We ran DFT-PBEsol on a sheet of HfSn3S4Se2Te2 (remark: doubtful) and found that its work function φ is 5.3 eV.
When the (11-20) surface of anti-CdCl2-type Cs2O in R-3m (6.2 Å film) is calculated with DFT-PBEsol, the VBM depth below vacuum is 2.4 eV.
When a sheet of Sn4Mg3CdO8 is calculated with WC (remark: doubtful), the VBM depth below vacuum is 5.2 eV.
When Ga₂InAl₃Sb₆ in No. 1 is calculated with PET-OMAD-S (machine-learned potential), the bulk modulus B_0 is 49 GPa.